1. dried amorphous SiO2 substrate with exposed, strained silicon sites and 1.4 × 10¹⁴ free OH groups per cm², Si atom (in C8H11O2Si; bonded to 2 O and C, and to O of the surface) of reacted SiPh(OMe)3 (split into C8H11O2Si (on O) and CH3O (on Si)), coverage 0.69 per nm²: r²SCAN ΔSCF on r²SCAN+rVV10 geometries (remark: not checked against measurements; one small patch, and a learned potential made the glass; the surface is metastable, as it has a lower form; other products may be lower) core-level Si 2p3/2 binding-energy shift (relative to Si bonded to 3 O and C in gaseous SiPh(OMe)3) -0.36 eV, initial-state part of the Si 2p3/2 shift (relative to Si bonded to 3 O and C in gaseous SiPh(OMe)3) 0.12 eV, final-state (screening) part of the Si 2p3/2 shift (relative to Si bonded to 3 O and C in gaseous SiPh(OMe)3) -0.48 eV